Crystal  Space group  Functional  Result
CrNi$_{6}$Al  P4/mmm  PBEsol  average volume per atom 10.7 Å³ per atom
La$_{2}$CuN$_{3}$  Immm  BEEF-vdW  density of states N(E) averaged over approximately E$_{F}$ ± 0.2 eV 0.712 states/eV per atom; largest on-site spin moment 0.000 Bohr magnetons